Crystal, Symmetry, Case, Method, Result
Ir3S8, "R-3, #148", -, DFT (r2SCAN), calculated Eg 0.07 eV
Ca3Hg4Po, R-3m, -, DFT (PBEsol), enthalpy of formation -0.72 eV per atom
GaPd2, "Pnma, #62", -, DFT (LDA), ρ 11.24 g/cm3; density of states at the Fermi level 0.41 per eV per atom
CuLaS2, "P2_1/c, #14", -, r2SCAN+rVV10, calculated direct band gap 1.52 eV
Al8C3N4, "R-3m, #166", -, r2SCAN+rVV10, spin polarization P of the electric current (P < 0 for minority spin) 0.0 %; rms Fermi velocity 4.28 10⁵ m/s; lowest Drude plasma frequency in any crystal direction 0.05 eV; resistivity–MFP product 58.6 10⁻¹⁶ Ω m²; ρλ along the best axis 39.1 10⁻¹⁶ Ω m²; largest principal plasma frequency 2.45 eV
B2Be3O10Si2, "Pbcn, #60", -, DFT (r2SCAN), frequency of the strongest IR mode between 770 and 1250 cm⁻¹ 793 cm-1; fraction of the full-spectrum IR intensity in the strongest line between 770 and 1250 cm⁻¹ 12 %; IR intensity of the strongest mode between 770 and 1250 cm⁻¹ 1751 km/mol per formula unit; volume-normalized sum of IR mode intensities from 770 to 1250 cm⁻¹ 61.57 km/mol per Å³
AgNaO2, "Pnma, #62", -, DFT (r2SCAN), net magnetization 0.00 μB/atom
CsMoN4Ta, "P6_3, #173", temperature: 300, "Boltzmann equation in PET-OMAD, on a structure that the potential relaxed and DFT didn't", "mean lattice thermal conductivity κL at 300 K (BTE, machine learning potential) 1.42 W/(m K); lattice thermal conductivity along the most conductive direction at 300 K from the Boltzmann transport equation with a machine-learned potential 2.06 W/(m K); lowest directional lattice thermal conductivity at 300 K from the Boltzmann transport equation with a machine-learning interatomic potential 1.10 W/(m K); MLIP-based Boltzmann-transport lattice thermal conductivity anisotropy (highest/lowest direction) at 300 K 1.87; directionally averaged lattice thermal conductivity κL of the isotopically pure crystal at 300 K from the phonon BTE with an ML potential 1.45 W/(m K); average phonon broadening relative to mode frequency at 300 K from the BTE with a machine-learning force field 6.7 %"